Formula, Case, Functional, Remark, Bader charge on Ge in the ground state [e], "QTAIM charge of Ge in the presence of the core hole, including the hole's charge [e]"
bare Ge(100) p(2×2) surface with tilted dimers, "surface Ge atom (bonded to 3 Ge, and to Hf of the adsorbate; 0.3 Å below the adsorbate-free surface's top heavy atom) beside the adsorbed product of the step HfCl4 → HfCl3* + Cl*, coverage 0.78 per nm²", r2SCAN on r2SCAN+rVV10 geometries, the product may have lower forms, -0.28, -0.56